Computed values

At the r²SCAN+rVV10 level, the band of the Ge-H stretch of GeH bonded to two Ge and Si (mixed with the Ge-H stretch of GeH bonded to Ge and two Si; one mode per cell) on Si0.5Ge0.5(100), with OH on each dimer's Si and H on its Ge, on alternate sides of the row (lateral cell size 1.2 nm²) (remark: one random arrangement of the alloy) shows a mean length of the bonds involved in the stretch of 1.543 Å, a Cartesian harmonic force constant k coupling the two atoms along their bond of 14.8 eV/Å² and a fraction of the band's vibrational character from the assigned motion of 55 %.
According to a mean-field microkinetic model on rev-vdW-DF2 (worse than guessing on published processes), ruthenium thermal ALD on a Ru(0001) substrate with [Ru(C6H6)(chd)] as precursor and O2 and NH3 as first and second co-reactants (doses: 10 Pa for 2 s then 100 Pa for 10 s then 100 Pa for 10 s, with 5 s purges, chd: 1,3-cyclohexadiene) (remark: this model missed its lab check; depends on steps whose barriers are unknown; the model has no sink for the precursor's carbon, so any that stays limits growth; no sign that the precursor is stable; rests on which adsorbates are assumed to crowd each other; the precursor may go on decomposing, so the real window may end far lower; the film may be impure) has an ALD window upper limit (scan range 50–400 °C) of 400 °C.
At the ωB97M-V/SMD//B3LYP-D4 level, Si–O bond cleavage in Si(OSiH3)(OH)2-OSiH3 (SiO2 cluster model) by HF with acetic acid in aqueous solution (extra explicit H2O: 3, etchant: 1 mol/L, preassociated, mechanism: associative) (remark: this method missed its lab check) shows a ΔG(separated reactants → reactant complex) at 25 °C of 20.2 kJ/mol, a Gibbs free energy of the first transition state (Si-F bond formation) relative to the separated reactants at 25 °C of 54.3 kJ/mol, a Gibbs energy change from the separated reactants to the first intermediate (adduct) at 25 °C of 37.1 kJ/mol, a ΔG(IM2) relative to isolated reactants (adduct, T = 25 °C) of 36.5 kJ/mol and a product-complex free energy at 25 °C, referenced to the free reactants of 13.2 kJ/mol.
At the r²SCAN+rVV10 level, the reaction OH* + BuSH → SBu* + H2O (BuSH = butanethiol) on amorphous SiO2 surface bearing 4.1 OH groups per nm² (lateral cell area: 1.45 nm²) (remark: one patch of a glass that a learned potential made; the slab has a lower form) shows a Si-S distance of the bond formed in the reaction, in the product geometry of 2.12 Å.
According to r²SCAN on HSE06 geometries, a vacancy–fluorine defect pair (Va_O–F_O) in monoclinic ZrO2 (charge 0, spin 1/2, on the O site with 4 Zr at a mean 2.21 Å and the O site with 3 Zr at a mean 2.09 Å, about C1 symmetry, nucleus: Zr with 6 O at 2.04 to 2.31 Å, 3.33 Å from the atom with the most spin) (remark: hardly checked against measurements for such a metal; the orbital term is left out, and may be large; the isotropic part lacks core polarization; in a test radical the isotropic part was over 25% off the all-electron value) has an anisotropic component (A∥ − A_iso)/2 of the ⁹¹Zr hyperfine tensor of 2.95 MHz.
At the DD-PBE0 on HSE06 geometries level, a hydrogen interstitial defect (H_i) in cubic Y2O3 (Ia-3) (0 charge state, S = 1/2, symmetry close to C3) (remark: this charge is never the stable one) shows an integrated spin density summed over all H sites of 0.63 electrons, an integrated spin density summed over all O sites of 0.37 electrons and an integrated spin density summed over all Y sites of 0.00 electrons.
At the LC-ωPBE-D3(BJ)/SMD//B3LYP-D4 level, the aqueous cleavage of the Si-N bond of Si(OH)2-NH in the ring Si(OH)2NH(SiH2NH) (a cluster model of silicon nitride) by HF with H3O⁺ (extra explicit H2O: 3, etchant: 1 mol/L, preassociated, mechanism: associative) (remark: this method missed its lab check) shows a ΔG(separated reactants → reactant complex) at 25 °C of -8.6 kJ/mol, a Gibbs free energy of the intermediate (adduct) relative to the separated reactants at 25 °C of -72.0 kJ/mol, a ΔG(isolated reactants → transition state 2) for cleavage of the Si–N bond at 25 °C of -65.8 kJ/mol and a product-complex free energy at 25 °C, referenced to the free reactants of -139.8 kJ/mol.
According to ωB97M-V/SMD//B3LYP-D4 with 12 explicit outer waters and a learned potential's vibrations, the aqueous conversion of [CeF(OH)(H2O)6]⁺ (dodecahedral, doublet) to [CeF(OH)(H2O)4]⁺ (octahedral, doublet) (mass-balanced with liquid-phase water) (remark: not checked against measurements; unsure by about 10 kJ/mol) has a standard Gibbs free energy change at 25 °C of 10.0 kJ/mol.
At the LAK on r²SCAN geometries level, an O atom (bonded to 2 Ga at 1.79 Å) in amorphous Ga2O3 (defect-free, quenched sample 2) (remark: such values missed their lab check; a learned potential made the glass; the sign means little, as η is near 1) shows a nuclear quadrupole coupling constant C_Q of ¹⁷O of 4.39 MHz.
According to optB88-vdW//r²SCAN+rVV10, the reaction N-H* + RuO4 → N-RuO3(OH)* on β-Si3N4(0001) with 6.0 Si-H and 6.0 NH per nm² (1.50 nm² cell) (remark: not checked against measurements) has a reaction energy before product desorption, relative to the separated reactants of 0.76 eV.
At the r²SCAN ΔSCF on r²SCAN+rVV10 geometries level, a surface Si atom (bonded to 4 Ni and Si, and to Ge of the adsorbate; 0.1 Å above the adsorbate-free surface's top heavy atom) beside reacted GeH4 (split into GeH3 (on Ni and Si) and H (on Si)) on bare NiSi (010) substrate (Pnma axes, b < a, c) (adsorbate coverage of 0.89 per nm²) (remark: its lab check passed, but had no case like this; the thin slab distorts; the surface is metastable, as it has a lower form; other products may be lower) shows a Si 2p3/2 core-level binding energy relative to EF (calibrated against one experimental peak) of 99.38 eV, a Si 2p3/2 BE shift from the substrate signal of -0.19 eV, an initial-state part of BE(Si 2p3/2) − BE(substrate Si 2p3/2) of -0.11 eV and a final-state contribution to the Si 2p3/2 core-level shift relative to the substrate peak of -0.08 eV.
At the r²SCAN-D4//ωB97X-D3(BJ) level, the gas-phase dissociative ionization e⁻ + SbEtCl2 → SbEtCl⁺ + Cl + 2 e⁻ (remark: not checked against measurements) shows a thermodynamic threshold energy at 0 K of 11.30 eV.
According to B2GP-PLYP-D3(BJ)//ωB97X-D3(BJ), the gas-phase dissociative ionization e⁻ + TiF2Cl → TiF2⁺ + Cl + 2 e⁻ (remark: not checked against measurements) has a thermodynamic threshold energy at 0 K of 12.65 eV.
According to HSEsol, Sn on Hf's site in monoclinic HfO2 (P21/c) (in its lowest form at each charge) (remark: not checked against measurements) has a transition level ε(0/2-) measured from the VBM of 4.67 eV, a pressure dependence of the (0/-2) level above EV, d(ET − EV)/dP of 54 meV/GPa and a pressure coefficient of EC − ε(0/-2) of -43 meV/GPa.
According to transition-state theory on optB88-vdW//r²SCAN+rVV10, the reaction OH* + H2 → H* + H2O on TiN(111) covered by a complete O layer continuing the N sublattice, with H on one third of the O atoms (0.93 nm² surface unit cell, gas-phase pressure of 10 Pa) (remark: r2SCAN+rVV10 missed its lab check on barriers) has an activation energy for reaction out of the adsorbed state from the Arrhenius equation at 250 °C of 2.72 eV, a log10 of the first-order rate constant for reaction of the adsorbed species, in s⁻¹, at 250 °C of -15.6, a log10 of the back-reaction rate constant in s⁻¹ at 250 °C of -2.8 and a log10 of the probability of reaction per gas-surface collision at 250 °C of -28.3.
At the RPBE//rev-vdW-DF2 level, the decomposition SiClI2* → SiI2* + Cl* over Si-terminated IrSi(011), indexed with b < a < c (remark: the saddle has no imaginary mode on a rigid slab) shows a forward activation barrier from the adsorbed reactant of 0.20 eV.